Computed values

PBEsol ΔSCF on r2SCAN+rVV10 geometries run on α-cristobalite SiO2(101) with OSiMe3 and OH coverages of 2.4 and 2.4 nm⁻², C atom (in C3H6O2; bonded to 2 H and 2 C) of reacted EtCOOH (turned into C4H9O2 (with CH3 from the slab, on Si)), adsorption density 0.61 nm⁻² (remark: not checked against measurements; one of several forms of this termination; other products may be lower) finished: core-level C 1s binding-energy shift (relative to C bonded to 2 H and 2 C in gaseous EtCOOH) = -2.02 eV